[DFT-r2SCAN] amorphous InGaZnO4 (cooled at 270 K/ps), O atom (bonded to 2 In and 1 Zn; 2.97 Å from the defect) at an O vacancy (charge +2; the missing O was bonded to 2 In and 2 Zn; nearest metals In at 2.2 Å, In at 2.4 Å, Zn at 2.7 Å, Zn at 2.9 Å and Zn at 3.1 Å) (remark: such values missed their lab check; a learned potential made the glass): ¹⁷O QCC (C_Q) = 4.19 MHz, quadrupolar asymmetry parameter ηQ = 0.53